Simulation summary

With PET-OMAD-S (machine-learned potential), we obtain for β-MoGe$_2$ a ΔH$_f$ of -0.24 eV/atom. With DFT-PBE, we obtain for Mg$_2$PtSi (space group No. 194) (remark: doubtful: it includes the strain energy of another functional's geometry) a ΔH$_f$ of -0.53 eV/atom. Calculations on CoRuAl$_2$ (space group No. 123) with RPBE (remark: doubtful: it includes the strain energy of another functional's geometry) yield a ΔH$_f$ of -0.59 eV/atom. Calculations on a sheet of Nb2MoWSe8 with rev-vdW-DF2 yield a ΔH$_f$ of -0.63 eV/atom. Calculations on a two-dimensional structure of Janus PtSSe (1 layer thick) with PBE+D3(BJ) yield a ΔH$_f$ of -0.27 eV/atom. Calculations on Cd$_3$Hg$_2$S$_2$Te$_3$ (space group No. 8) with DFT (LDA) yield a ΔH$_f$ of -0.34 eV/atom. With PET-MAD-S 1.6 (machine-learned potential), we obtain for Sr$_4$H$_7$F (space group No. 215) a ΔH$_f$ of -1.10 eV/atom. With DFT-PBE, we obtain for Ag$_2$Cu$_3$Cl$_4$Br (space group No. 160) a ΔH$_f$ of -0.40 eV/atom.